Simulation summary

monoclinic V$_{4}$Au$_{2}$C$_{3}$ in C2/m / r²SCAN / computed bandgap energy: 0.00 eV